Simulation summary

Within harmonic transition-state theory on rev-vdW-DF2, HCOO* dissociation to HCO* + O* at the (100) surface of rhodium (remark: this method missed its lab check on barriers) is found to have a log10 k_f(200 °C) in s⁻¹ of 3.3, a log10 k_f(300 °C) in s⁻¹ of 4.8, a log10 k_f(400 °C) in s⁻¹ of 5.9 and a log₁₀(k_−1/s⁻¹), reverse step, per site with θ = 1 for each reacting adsorbate, T = 300 °C of 4.4.